Calculated properties

* Ti8ON4 (space group P-4m2): r²SCAN enthalpy of formation -1.70 eV atom⁻¹
* intermetallic ZrNb₂Al₄ (space group I4/mmm): r²SCAN enthalpy of formation -0.47 eV atom⁻¹